Simulation summary

According to r²SCAN+rVV10, an F atom (in CF; bonded to C) of reacted CF2 (split into CHFO (with OH from the slab, on Zr) and F (on Zr)) on hydroxylated m-ZrO<sub>2</sub>(-111) at a bridging OH coverage of 4.5 nm⁻² (surface coverage 0.75 nm⁻²) (remark: other products may be lower) has a bonded F–C distance of 1.32 Å and a height h above the top non-H atom of the adsorbate-free slab of 1.5 Å.